First-principles data

Compound  Space group  Method  Volume [Å³ per atom]
Al3As2Sb  Imm2, #44  MACE-MPA-0 (machine-learned potential)  25